DFT results

| Formula | Symmetry | System | Method | Remark | Result |
|---|---|---|---|---|---|
| RuTi | Pm3̄m, cubic | Sb dissolved, chemical potentials bounded by the elemental phases or spontaneous vacancy formation, competing compounds not considered | PBEsol on r2SCAN geometries | the same calculation in r2SCAN missed its lab check; this route is in doubt | equilibrium activation energy of diffusion by Ru vacancies, from its most stable site (Ru-rich) 9.13 eV; equilibrium activation energy of diffusion by Ru vacancies, from its most stable site (Ti-rich) 5.15 eV |
| RuSi | Pm3̄m, cubic | Mo dissolved, chemical potentials bounded by the elemental phases or spontaneous vacancy formation, competing compounds not considered | PBEsol on r2SCAN geometries | the same calculation in r2SCAN missed its lab check; may not be converged with the cell's size; this route is in doubt | equilibrium activation energy of diffusion by Ru vacancies, from its most stable site (Ru-rich) 5.23 eV; equilibrium activation energy of diffusion by Ru vacancies, from its most stable site (Si-rich) 4.31 eV |
| Ru₂Al₃ | I4/mmm, tetragonal | Sb dissolved, chemical potentials bounded by the elemental phases or spontaneous vacancy formation, competing compounds not considered | RPBE on r2SCAN geometries | the same calculation in r2SCAN missed its lab check; this route is in doubt | equilibrium activation energy of diffusion by Ru vacancies, from its most stable site (Ru-rich) 8.05 eV; equilibrium activation energy of diffusion by Al vacancies, from its most stable site (Ru-rich) 2.63 eV; equilibrium activation energy of diffusion by Ru vacancies, from its most stable site (Al-rich) 3.57 eV; equilibrium activation energy of diffusion by Al vacancies, from its most stable site (Al-rich) 3.75 eV |